| Formula | Symmetry | Theory | Formation energy from the elements [eV per atom] |
|---|---|---|---|
| Sr-Zn compound SrZn$_{5}$ | P6/mmm | GGA-PBEsol | -0.20 |
| TiReGe (titanium rhenium germanide) | P-62m | GGA-PBE | -0.45 |
| Hf$_{2}$V$_{2}$Si$_{3}$Ge | Pm | r²SCAN | -0.51 |
| Zn-Pb-Bi compound Zn$_{2}$PbBi | Pm | GGA-PBE | 0.09 |